First-principles data

According to r2SCAN on HSE06 geometries, the beryllium-iron pair (Be_Ga–Fe_Ga) in wurtzite GaN (P63mc) (charge -1, spin 5/2, about C1 symmetry, nucleus: Ga with 4 N at 1.93 to 1.97 Å, 3.12 Å from the atom with the most spin, mean of 2 alike) (remark: the isotropic part lacks core polarization; in a test radical the isotropic part was over 25% off the all-electron value) has a ⁶⁹Ga isotropic hyperfine coupling of 10.6 MHz and a ⁶⁹Ga anisotropic hyperfine parameter b (A∥ = a + 2b) of 1.15 MHz.